First-principles data

intermetallic Au₂AlSn (#187) was studied in DFT-PBEsol, where its DOS within ~0.2 eV of EF equals 0.283 states/eV per atom and its ⟨vF⟩ equals 10.79 10⁵ m/s.